Calculated properties

According to PBEsol, tetragonal intermetallic Fe3CoMn2 in P4/mmm, #123 (remark: doubtful) has a bulk modulus of 214 GPa.